Computed values

crystal  space group  theory  remark  intrinsic carrier density at 600 K [per cm³]  intrinsic carrier density at 900 K [per cm³]
orthorhombic iron tetraphosphide (FeP4)  C2221  r2SCAN+SOC  The undoped crystal's own electrons and holes change the coefficient by 10 μV/K or more up to 10¹⁸ per cm³ at 900 K, and the second set's often at heavier doping and lower temperature too. Those values hang on the gap, and on giving electrons and holes the same relaxation time. r2SCAN usually makes a gap too narrow. HSE06 gives these bands a gap of 1.81 eV  4.6e+15  3.9e+17